crystal & symmetry & case & theory & remark & surface energy [J/m^2] \\
\hline
Sc2NO & C2/c & (110) surface plane, thickness t = 9.5 Å & DFT-HSE06 & doubtful: it includes the strain energy of another functional's geometry & 1.6 \\
Sc2ZnN & Cmcm & (001) surface, 13.3 Å film & MACE-MPA-0 (machine-learned potential) & - & 1.3 \\
Ca2AgGaN & P21/m & (001) surface, 14.7 Å film & vdW-DF-C09 & doubtful: it includes the strain energy of another functional's geometry & 0.9 \\
TiNb4 & C2/m & (100) surface plane, thickness t = 6.7 Å & r2SCAN+rVV10 & doubtful: it includes the strain energy of another functional's geometry & 2.7 \\
CaYPt2 & Fm-3m & (110) surface plane, thickness t = 12.1 Å & DFT-HSE06 & doubtful: it includes the strain energy of another functional's geometry & 0.9 \\
ScZr3In3 & P63/m & (0001) surface, 12.2 Å film & PET-MAD-S 1.6 (machine-learned potential) & - & 1.2 \\
CsAsF4 (cesium tetrafluoroarsenate(III)) & C2 & (100) surface plane, thickness t = 19.0 Å & BLYP & doubtful: it includes the strain energy of another functional's geometry & 0.0 \\
Zr2RhAu6 & C2/m & (010) surface plane, thickness t = 7.7 Å & DFT-r2SCAN & - & 1.6 \\
BaPdO3 & P63mc & (10-10) surface, 14.7 Å film & DFT-r2SCAN & - & 0.6 \\
Ti5In4Al & P4/mmm & (101) surface plane, thickness t = 5.8 Å & DFT-HSE06 & doubtful: it includes the strain energy of another functional's geometry & 1.8 \\
RuRhPtAl3 & Amm2 & (010) surface, 6.2 Å film & DFT-HSE06 & doubtful: it includes the strain energy of another functional's geometry & 2.2 \\
KAuCdS2 & P2/c & (010) surface plane, thickness t = 21.4 Å & r2SCAN+rVV10 & - & 0.6 \\
CaScPt2Al & I-4m2 & (100) surface plane, thickness t = 8.3 Å & PET-MAD-S 1.6 (machine-learned potential) & - & 1.2 \\
Y5CuGa4 & P4/mmm & (110) surface plane, thickness t = 9.8 Å & HISS & doubtful: it includes the strain energy of another functional's geometry & 1.1 \\
NaZr2AsTe2 & R-3m & (11-20) surface, 7.9 Å film & DFT-PBEsol & - & 0.9 \\
SrCaZn2Si2 & P-3m1 & (11-20) surface, 6.3 Å film & HISS & doubtful: it includes the strain energy of another functional's geometry & 1.2 \\
TiV & P4/nmm & (001) surface plane, thickness t = 19.3 Å & MACE-MPA-0 (machine-learned potential) & - & 1.5 \\
RuNi4Al5 & P4/mmm & (110) surface plane, thickness t = 8.2 Å & MACE-MPA-0 (machine-learned potential) & - & 1.7 \\
full-Heusler HfNi2Sn & Fm-3m & (110) surface, 4.4 Å film & SevenNet-0 (machine-learned potential) & - & 1.1 \\
Ti3Ru & Immm & (100) surface plane, thickness t = 9.2 Å & DFT-r2SCAN & - & 2.5 \\
KICl2 (potassium dichloroiodate) & C2/c & (001) surface plane, thickness t = 13.0 Å & SG4 & - & 0.0 \\
InAlSe2 & P-1 & (010) surface plane, thickness t = 20.2 Å & DFT-PBEsol & - & 0.2 \\
SrSbS2I & P21/m & (110) surface, 16.8 Å film & DFT-HSE06 & doubtful: the cells may differ in a second way, such as a distortion that only some of them made, so their differences needn't come from the stated change & 0.1 \\
IrPdSi2 & Pmc21 & (010) surface plane, thickness t = 18.2 Å & optB88-vdW & doubtful: it includes the strain energy of another functional's geometry & 2.0 \\
V4Ru4Ni5 & I4/m & (101) surface plane, thickness t = 10.4 Å & HISS & doubtful: it includes the strain energy of another functional's geometry & 2.8 \\
AgSn4Se5 & I4/m & (100) surface plane, thickness t = 9.2 Å & r2SCAN+D3(BJ)+SOC & doubtful: it includes the strain energy of another functional's geometry & 0.4 \\
Ti6CoS2 & P-62m & (10-10) surface, 5.8 Å film & DFT-HSE06 & doubtful: it includes the strain energy of another functional's geometry & 1.7 \\
Ba8La & I4/mmm & (100) surface plane, thickness t = 12.6 Å & MACE-MPA-0 (machine-learned potential) & - & 0.3 \\
La2RhSe & R-3m & (11-20) surface plane, thickness t = 4.1 Å & PET-OMat-S (machine-learned potential) & - & 0.7 \\
TiNb2C & P63/mmc & (10-10) surface, 5.3 Å film & DFT-HSE06 & doubtful: it includes the strain energy of another functional's geometry & 2.6 \\
LaCu2InO4 & P-3m1 & (11-20) surface, 5.4 Å film & DFT-HSE06 & - & 0.7 \\
ZrNiGe & Pnma & (001) surface, 3.6 Å film & DFT-r2SCAN & - & 2.1 \\